First-principles data

GGA-PBEsol run on anatase TiO2 co-doped with 2 Al substituting for Ti and 2 interstitial Li per 8 formula units, most stable configuration found, fully relaxed cell (remark: the same calculation in r2SCAN+rVV10 missed its lab check; these methods wrongly put other TiO2 phases below rutile) finished: energy difference ΔE relative to the rutile structure = -106.5 meV per formula unit